surface reaction SiH(CH3)3* → Si(CH3)3* + H* over Ru(0001) in the presence of 2.5 adsorbed acac groups per nm², 1.59 nm² cell, acac: acetylacetonate
functional: harmonic transition-state theory on rev-vdW-DF2
remark: this method missed its lab check on clean surfaces' barriers; the barrier may be far too high, as the top wasn't joined to the reactant; any barrier to entering the layer is left out; no saddle, as the path falls straight to the products; may be too fast, as any rise to the separated fragments isn't counted
log10 of the reaction probability per collision from the gas (300 °C, if the layer doesn't block it): -4.5